First-principles data

monoclinic ScS2 (C2/m, No. 12), cell parameters taken from LuS2 / DFT (r2SCAN) (remark: without LO-TO splitting) / highest Γ-point phonon frequency: 495 cm⁻¹
orthorhombic Ta2O5 (Cmmm, No. 65), under biaxial strain of +2.4% in the (010) plane / r2SCAN+D3(BJ)-ATM / lowest zone-centre optic mode frequency (negative when imaginary): -237.4 cm⁻¹ / average electronic part of the relative permittivity: 5.047 / static refractive index n(0) averaged over directions: 2.247; vs measured: unstrained Ta2O5 (phase not stated): electronic permittivity 4.84 (refractive index squared), refractive index 2.28 (at 400 nm)
GaAlP2 (P2/m) / DFT-PBEsol / transverse elastic wave velocity in the polycrystal: 3.825 km/s / elastic-constant Debye temperature TD: 461.1 K
monoclinic Mg2Si2P3Bi (C2, No. 5) / DD-r2SCANH / calculated direct band gap: 1.583 eV
trigonal ZrTi3B2S2 (P3m1, No. 156) / SevenNet-0 (machine-learned potential) / lowest zone-centre optic mode frequency (negative when imaginary): 97.71 cm⁻¹
orthorhombic BeCdSSe (Pmc2_1, No. 26) / DFT (r2SCAN) / orientationally averaged effective hole mass (harmonic average): 0.480 m_e
monoclinic Ge2SnTe3S (Cm, No. 8) / DFT-PBEsol / atomic volume: 28 Å³ per atom
trigonal Mg3Be3Se4Te2 (P3m1, No. 156), cell parameters taken from Cd3Be3Se4Te2 / PET-MAD-S 1.6 (machine-learned potential) / lowest zone-centre optic mode frequency (negative when imaginary): 32.14 cm⁻¹
tetragonal As2O2Se (I4/mmm, No. 139) / SevenNet-0 (machine-learned potential) / E_f: -0.5 eV per atom
monoclinic InSbV2O8 (P2, No. 3) / DFT-PBEsol / bulk modulus: 12 GPa
HfNbP2 (R3m) / SCAN / D(E) averaged from about 0.2 eV below to about 0.2 eV above EF: 0.526 states/eV per atom / average band velocity magnitude at EF: 4.433 10⁵ m/s
trigonal In2AlN2Sb (P3m1, No. 156) / DFT (r2SCAN) / lowest zone-centre optic mode frequency (negative when imaginary): 28.49 cm⁻¹
Ga2Al3As4P (R3m) / DFT-PBEsol / orientationally averaged effective hole mass (harmonic average): 0.183 m_e / arithmetic mean of the Voigt and Reuss shear moduli: 42.30 GPa / Young's modulus (Voigt–Reuss–Hill average): 106.6 GPa / elastic modulus C11: 138.4 GPa / elastic modulus C12: 46.15 GPa
Cu2ZnSnS2Se2 (C2) / hybrid DFT (HSE06) / calculated direct band gap: 0.978 eV / orientationally averaged effective hole mass (harmonic average): 0.315 m_e
BaZnOTe (P63mc) / r2SCAN+D3(BJ) / calculated band-gap energy: 2.6 eV
orthorhombic ReFeB2 (Amm2, No. 38) / hybrid DFT (HSE06) (remark: doubtful) / E_f: -0.2 eV per atom